{"compound": "grain boundary diffusion of N along the Σ5 (310)[001] symmetric tilt grain boundary in fcc Cu", "method": "RPBE", "remark": "the same calculation in r2SCAN missed its lab check", "energy change on segregation from the lowest-energy site in bulk Cu (negative if energetically favourable) [eV]": -0.70}